DFT results

Lu3Ru2Ge3 in Cmcm, crystal structure from r²SCAN, cell edges a, b, c in order of increasing length by DFT-r2SCAN → ⟨vF⟩ 3.61 ×10⁵ m/s
4H-SiC, Fe in an interstitial position (Fe_i), net spin moment: 1 μB for charge -1, 0 μB for charge -2 by DFT-HSE06 → mass-weighted lattice relaxation ΔQ between the -1 and -2 charge states 0.76 amu^½ Å, maximum ionic displacement between the -1 and -2 charge states 0.06 angstrom
a-InGaZnO (In:Ga:Zn = 3:1:2), In atom (bonded to 6 O; 3.67 Å from the defect) at an O vacancy (charge +2; the missing O was bonded to 3 In and 1 Zn; nearest metals In at 2.4 Å, In at 2.5 Å, In at 2.6 Å, Zn at 2.8 Å and In at 3.5 Å) by DFT-r2SCAN (remark: not checked against measurements; a learned potential made the glass; without the cell's charged background, about 0.2 eV higher per unit of positive charge; with the core hole its sign may differ) → initial-state In 1s core-level shift (CLS) from the mean In binding energy in the defect-free film -0.09 eV, In 1s binding energy shift in the initial-state approximation, relative to the same atom without the defect 0.01 eV
a-SiO2 with an OH site density of 4.1 sites/nm², reaction [C5H8N2]H* + RuO4 → [C5H8N2]ORuO2(OH)* at a full inhibitor layer of 1,3-dimethylimidazol-2-ylidene (bound by IMe + H* → C5H9N2*; 0.7 per nm²), cell footprint 1.45 nm² by optB88-vdW//r2SCAN+rVV10 (remark: not checked against measurements; one patch of a glass that a learned potential made; the slab has a lower form) → ETS relative to the separated reactants 0.41 eV, activation energy Ea referenced to the adsorbed state 1.08 eV, reaction energy with the products still adsorbed, referenced to the separated reactants -1.58 eV